{"compound": "Ca6Si2SO", "space_group": "C2/m", "method": "MACE-MPA-0+D3(BJ) (machine-learned potential)", "G_H [GPa]": 24.64, "isotropic Young's modulus in the Voigt–Reuss–Hill (VRH) scheme [GPa]": 63.80, "highest zone-center phonon frequency of the computed cell [1/cm]": 327.2, "Poisson's ratio ν_H in the Hill approximation": 0.295, "polycrystalline longitudinal elastic wave velocity v_l [km s⁻¹]": 5.893, "polycrystalline transverse sound velocity [km s⁻¹]": 3.180}
{"compound": "CrRu2Pt3", "space_group": "Amm2", "method": "PET-OMat-S (machine-learned potential)", "G_H [GPa]": 100.6, "isotropic Young's modulus in the Voigt–Reuss–Hill (VRH) scheme [GPa]": 265.9, "highest zone-center phonon frequency of the computed cell [1/cm]": 211.2, "mixing energy relative to CrRu5 and CrPt5 in the P-62m structure [meV atom⁻¹]": -2.580, "Poisson's ratio ν_H in the Hill approximation": 0.322, "polycrystalline longitudinal elastic wave velocity v_l [km s⁻¹]": 4.853}
{"compound": "VPt8", "space_group": "I4/mmm", "method": "MACE-MPA-0 (machine-learned potential)", "G_H [GPa]": 81.32, "isotropic Young's modulus in the Voigt–Reuss–Hill (VRH) scheme [GPa]": 221.4, "c11 [GPa]": 379.0, "c12 [GPa]": 191.8, "c13 [GPa]": 230.5, "c33 [GPa]": 336.3}
{"compound": "Os2SiGe", "space_group": "P2_1", "method": "PBEsol", "G_H [GPa]": 78.65, "isotropic Young's modulus in the Voigt–Reuss–Hill (VRH) scheme [GPa]": 210.7, "highest zone-center phonon frequency of the computed cell [1/cm]": 465.0, "median ħω of optical transitions [eV]": 2.483, "mixing energy relative to OsGe and OsSi in the P213 structure [meV atom⁻¹]": 12.42, "Poisson's ratio ν_H in the Hill approximation": 0.340}
{"compound": "GdNiPd3In", "space_group": "R3m", "method": "SevenNet-0 (machine-learned potential)", "G_H [GPa]": 29.19, "isotropic Young's modulus in the Voigt–Reuss–Hill (VRH) scheme [GPa]": 81.28, "highest zone-center phonon frequency of the computed cell [1/cm]": 250.9, "Poisson's ratio ν_H in the Hill approximation": 0.392, "polycrystalline longitudinal elastic wave velocity v_l [km s⁻¹]": 4.012, "polycrystalline transverse sound velocity [km s⁻¹]": 1.690}
{"compound": "Cs3K2RbS6", "space_group": "Imm2", "method": "MACE-MPA-0 (machine-learned potential)", "remark": "doubtful: it relaxed to a cell whose proportions differ from the given one's by over 8%", "G_H [GPa]": 5.31, "isotropic Young's modulus in the Voigt–Reuss–Hill (VRH) scheme [GPa]": 14.20, "highest zone-center phonon frequency of the computed cell [1/cm]": 486.5, "mixing energy relative to CsRbS2 and CsKS2 in the Imm2 structure [meV atom⁻¹]": -0.162, "Poisson's ratio ν_H in the Hill approximation": 0.339, "polycrystalline longitudinal elastic wave velocity v_l [km s⁻¹]": 2.884}
{"compound": "BaZn2Al4Ga", "space_group": "Immm", "method": "PET-MAD-S 1.6 (machine-learned potential)", "G_H [GPa]": 36.24, "isotropic Young's modulus in the Voigt–Reuss–Hill (VRH) scheme [GPa]": 90.81, "highest zone-center phonon frequency of the computed cell [1/cm]": 335.2, "mixing energy relative to BaZn2Al5 and BaZn2Ga5 in the Immm structure [meV atom⁻¹]": 11.40, "Poisson's ratio ν_H in the Hill approximation": 0.253, "polycrystalline longitudinal elastic wave velocity v_l [km s⁻¹]": 4.855}
{"compound": "Ga4NPAs2", "space_group": "I-42m", "method": "GFN1-xTB (tight binding)", "G_H [GPa]": 36.36, "isotropic Young's modulus in the Voigt–Reuss–Hill (VRH) scheme [GPa]": 92.46, "c11 [GPa]": 104.2, "c12 [GPa]": 53.30, "c13 [GPa]": 48.80, "c33 [GPa]": 97.45}